(001)-oriented NbMo2 surface in I4/mmm, No. 139, 4.8 Å thick film
functional: PBEsol
specific surface energy: 3.85 J m-2

(100)-oriented Sc4Zr5 surface in I4/mmm, No. 139, 9.5 Å thick film
functional: PBEsol
specific surface energy: 1.69 J m-2

(010)-oriented ZnSnO3 surface in Pnc2, No. 30, 15.6 Å thick film
functional: rigid-ion Morse (force field)
specific surface energy: 1.56 J m-2

(100)-oriented CaHf2Ir2 surface in I4/mmm, No. 139, 6.6 Å thick film
functional: r2SCAN
specific surface energy: 1.73 J m-2

(110)-oriented polar orthorhombic ZrO2 surface, 10.9 Å thick film
functional: r²SCAN+D3(BJ)-ATM
specific surface energy: 1.81 J m-2
experiment: ZrO2 (monoclinic, P21/c): mean surface energy = 1.9 J/m² (surface enthalpy, derived from calorimetric data)

(110)-oriented Ba2Ta2O7 surface in C2/m, No. 12, 6.2 Å thick film
functional: HSE06
specific surface energy: 0.44 J m-2

(110)-oriented Ta5VMo4 surface in P4/mmm, No. 123, 6.8 Å thick film
functional: WC
remark: doubtful: it includes the strain energy of another functional's geometry
specific surface energy: 3.09 J m-2

In2AlPAs2 in P-3m1, (10-10) surface, 6.7 Å film
functional: PBEsol
specific surface energy: 0.57 J m-2

(101)-oriented Ti5Co4Al surface in P4/mmm, No. 123, 11.3 Å thick film
functional: EAM (force field)
specific surface energy: 1.70 J m-2

(010)-oriented ZrTi5C6 surface in C2/m, No. 12, 4.6 Å thick film
functional: LDA
remark: doubtful: it includes the strain energy of another functional's geometry
specific surface energy: 4.21 J m-2

(100)-oriented RhCoP surface in P4/nmm, No. 129, 14.0 Å thick film
functional: r²SCAN+rVV10
specific surface energy: 2.52 J m-2

(010)-oriented Ag3BiTe4 surface in Pmn21, No. 31, 15.5 Å thick film
functional: PET-MAD-S 1.6 (machine-learned potential)
specific surface energy: 0.18 J m-2

(100)-oriented ordered Cd0.2Hg0.4Zn0.4Te surface in I-4m2, No. 119, 8.9 Å thick film
functional: PBEsol
specific surface energy: 0.24 J m-2

(11-20)-oriented HfTi2SiC4 surface in P3m1, No. 156, 5.0 Å thick film
functional: r²SCAN+rVV10
remark: doubtful: it includes the strain energy of another functional's geometry
specific surface energy: 2.24 J m-2

(11-20)-oriented CrWN2 surface in R3m, No. 160, 4.3 Å thick film
functional: MACE-MPA-0 (machine-learned potential)
remark: not the ground state
specific surface energy: 1.76 J m-2

Au3Ag5 in I-4m2, (100) surface, 4.1 Å film
functional: HISS
remark: doubtful: it includes the strain energy of another functional's geometry
specific surface energy: 0.97 J m-2